First-principles data

[ωB97M-V/SMD//B3LYP-D4] aqueous oxidation of the Si-C bond of Si(OH)3-CH3 (a cluster model of a low-k organosilicate) by H2O2 with F⁻, nonconcerted oxidation, 3 additional explicit H₂O, 1 M preformed etchant complex (remark: this method missed its lab check; probably too high, as this functional overestimates saddles with a long O-O bond): gas-phase electronic term ΔE‡_gas of the Gibbs energy of activation at 25 °C = 57.2 kJ/mol, continuum solvation term of the activation Gibbs energy ΔG‡ at 25 °C = 59.7 kJ/mol, zero-point energy contribution to the Gibbs free energy of activation at 25 °C = -0.8 kJ/mol, ΔH‡_thermal (25 °C, excl. ZPE) = -0.1 kJ/mol, ΔG‡ − ΔH‡ at 25 °C (entropic term, −TΔS‡) = 50.7 kJ/mol